crystal, system, method, remark, result
aqueous cleavage of the Si-O bond of Si(CH2Cl)(CH3)2-OSiH3 (a cluster model of a silylated oxide or low-k film) by water, "model with 3 extra explicit waters, reacting associatively in pure water", LC-ωPBE-D3(BJ)/SMD//B3LYP-D4, "this method missed its lab check; in ωB97M-V/SMD it lies below a neighboring minimum, so is no barrier from that side", Gibbs energy ΔG of transition state 2 (transfer of hydrogen) relative to the infinitely separated reactants at 25 °C 125.0 kJ/mol
aqueous cleavage of the Hf-N bond of Hf(NH2)3-NHHf(NH2)3 (a cluster model of a nitrogen-rich nitride of Hf) by H2O2 (keeping its O-O bond), "pathway with the entering group first bound to the metal, at 1 M etchant with 3 more explicit waters", PBE0-D3(BJ)/SMD//B3LYP-D4, "this method missed its lab check; includes the metal's uptake of water; the metal may hold too few waters; forms with a further bridge, which can be much lower, were left out", Gibbs energy ΔG of transition state 2 (transfer of hydrogen) relative to the infinitely separated reactants at 25 °C -397.3 kJ/mol
"oxalic acid cleavage of the W-O bond in WO2(OH)-OWO2OH, a cluster model of WO3, in aqueous solution", "pathway with the entering group first bound to the metal, at 1 M etchant with 3 more explicit waters", PBE0-D3(BJ)/SMD//B3LYP-D4, "this method missed its lab check; no saddle was found, so a constrained structure stands in for it; includes the metal's uptake of water; the metal may hold too few waters; forms with a further bridge, which can be much lower, were left out", Gibbs free energy change ΔG on going from the separated reactants to the second TS (W–O bond formation) at 25 °C 1.4 kJ/mol
the aqueous cleavage of the Ge-N bond of GeF3-NHGe(OH)3 (a cluster model of the oxidised surface of a nitride of Ge) by water, "3 further explicit waters, in pure water, associative path", ωB97M-V/C-PCM//B3LYP-D4, "this method missed its lab check; in ωB97M-V/SMD it lies below a neighboring minimum, so is no barrier from that side", Gibbs energy ΔG of transition state 2 (transfer of hydrogen) relative to the infinitely separated reactants at 25 °C -23.4 kJ/mol